Computed values

At the r2SCAN + SOC level, n-type carriers in B₆O₁₈Sr₇Zr in R3̄, no. 148 shows a (S²σ/τ)_max at T = 300 K of 2.9 ×10¹⁰ W/(m K² s), a (S²σ/τ)_max at T = 600 K of 3.4 ×10¹⁰ W/(m K² s) and a (S²σ/τ)_max at T = 900 K of 3.0 ×10¹⁰ W/(m K² s).

At the r2SCAN + SOC level, p-type transport in As₂CuGa₃Se₂ in P4̄m2, no. 115 (remark: The undoped crystal's own electrons and holes change the coefficient by 10 μV/K or more up to 10¹⁹ per cm³ at 600 K and up to 10²⁰ at 900 K, and the second set's often at heavier doping and lower temperature too. Those values, of which some even have their sign reversed, hang on the gap, and on giving electrons and holes the same relaxation time. r2SCAN usually makes a gap too narrow. HSE06 gives these bands a gap of 0.91 eV) shows a (S²σ/τ)_max at T = 300 K of 10 ×10¹⁰ W/(m K² s), a (S²σ/τ)_max at T = 600 K of 30 ×10¹⁰ W/(m K² s) and a (S²σ/τ)_max at T = 900 K of 48 ×10¹⁰ W/(m K² s).

At the HSE06 + SOC level, electrons in Sr2HfZrO6 in Fm-3m shows a peak relaxation-time-normalized power factor at 300 K with S at least 100 μV K⁻¹ in absolute value of 9.1 ×10¹⁰ W/(m K² s) and a peak relaxation-time-normalized power factor at 600 K with S at least 100 μV K⁻¹ in absolute value of 33 ×10¹⁰ W/(m K² s).

According to r2SCAN + SOC, n-type carriers in CdMgTe₂ in Cm, no. 8 has a peak relaxation-time-normalized power factor at 900 K with S at least 100 μV K⁻¹ in absolute value of 8.0 ×10¹⁰ W/(m K² s).

According to r2SCAN + SOC, n-type carriers in AgCu₂S₄Sb in I4̄2m, no. 121 (remark: The undoped crystal's own electrons and holes change the coefficient by 10 μV/K or more up to 10¹⁸ per cm³ at 300 K, up to 10¹⁹ at 600 K and up to 10²⁰ at 900 K, and the second set's often at heavier doping and lower temperature too. Those values hang on the gap, and on giving electrons and holes the same relaxation time. r2SCAN usually makes a gap too narrow. HSE06 gives these bands a gap of 0.72 eV) has a (S²σ/τ)_max at T = 300 K of 4.6 ×10¹⁰ W/(m K² s), a (S²σ/τ)_max at T = 600 K of 14 ×10¹⁰ W/(m K² s) and a (S²σ/τ)_max at T = 900 K of 22 ×10¹⁰ W/(m K² s).

At the HSE06 + SOC level, p-type transport in Cd₂Se₃TeZn₂ in C2, no. 5 shows a (S²σ/τ)_max at T = 300 K of 6.2 ×10¹⁰ W/(m K² s), a (S²σ/τ)_max at T = 600 K of 19 ×10¹⁰ W/(m K² s) and a (S²σ/τ)_max at T = 900 K of 37 ×10¹⁰ W/(m K² s).

According to HSE06 + SOC, p-type transport in Se₂Te in C2, no. 5 has a (S²σ/τ)_max at T = 300 K of 30 ×10¹⁰ W/(m K² s), a (S²σ/τ)_max at T = 600 K of 73 ×10¹⁰ W/(m K² s) and a (S²σ/τ)_max at T = 900 K of 110 ×10¹⁰ W/(m K² s).

At the HSE06 + SOC level, n-type carriers in Ba₂GaTe₅Y in Cmc2₁, no. 36 shows a peak relaxation-time-normalized power factor at 300 K with S at least 100 μV K⁻¹ in absolute value of 4.0 ×10¹⁰ W/(m K² s).

According to r2SCAN + SOC, electrons in TaFeP in Pnma (remark: The undoped crystal's own electrons and holes change the coefficient by 10 μV/K or more up to 10²¹ per cm³ at 300 K, up to 10²¹ at 600 K and up to 10²¹ at 900 K, and the second set's often at heavier doping and lower temperature too. Those values hang on the overlap, and on giving electrons and holes the same relaxation time. r2SCAN can close a real gap. HSE06 gives these bands no gap) has a (S²σ/τ)_max at T = 300 K of 0.14 ×10¹⁰ W/(m K² s), a (S²σ/τ)_max at T = 600 K of 0.23 ×10¹⁰ W/(m K² s) and a (S²σ/τ)_max at T = 900 K of 0.27 ×10¹⁰ W/(m K² s).

At the r2SCAN + SOC level, n-type carriers in C₃GaNSi₃ in Pm, no. 6 shows a peak relaxation-time-normalized power factor at 300 K with S at least 100 μV K⁻¹ in absolute value of 5.3 ×10¹⁰ W/(m K² s) and a peak relaxation-time-normalized power factor at 600 K with S at least 100 μV K⁻¹ in absolute value of 14 ×10¹⁰ W/(m K² s).

At the r2SCAN + SOC level, n-type carriers in Ge₅S₄Se in C2/m, no. 12 (remark: The undoped crystal's own electrons and holes change the coefficient by 10 μV/K or more up to 10¹⁹ per cm³ at 300 K, up to 10¹⁹ at 600 K and up to 10²⁰ at 900 K, and the second set's often at heavier doping and lower temperature too. Those values, of which some even have their sign reversed, hang on the gap, and on giving electrons and holes the same relaxation time. r2SCAN usually makes a gap too narrow. HSE06 gives these bands a gap of 0.14 eV) shows a (S²σ/τ)_max at T = 300 K of 14 ×10¹⁰ W/(m K² s), a (S²σ/τ)_max at T = 600 K of 57 ×10¹⁰ W/(m K² s) and a (S²σ/τ)_max at T = 900 K of 120 ×10¹⁰ W/(m K² s).

At the HSE06 + SOC level, holes in GaTe in R-3m shows a (S²σ/τ)_max at T = 300 K of 2.8 ×10¹⁰ W/(m K² s), a (S²σ/τ)_max at T = 600 K of 7.9 ×10¹⁰ W/(m K² s) and a (S²σ/τ)_max at T = 900 K of 14 ×10¹⁰ W/(m K² s).